Calculated properties

- amorphous HfO2 with 6.7 OH per nm², surface O atom (bonded to 2 H and Hf; donating an H bond to Cl, donating an H bond to O; 0.1 Å below the adsorbate-free surface's top heavy atom) beside reacted Si2Cl6 (split into Cl5Si2 (on O) and Cl (with no bond to the surface)), coverage 0.84 per nm²: r2SCAN+rVV10 (remark: one small patch, and a learned potential made the glass; other products may be lower) O-H bond length (min) 0.99 Å, length of the longest oxygen–hydrogen bond 1.00 Å, bond distance R(O–Hf) 2.24 Å, d(H···O) of the donated H-bond 1.68 Å, d(H···Cl) of the donated H-bond 2.21 Å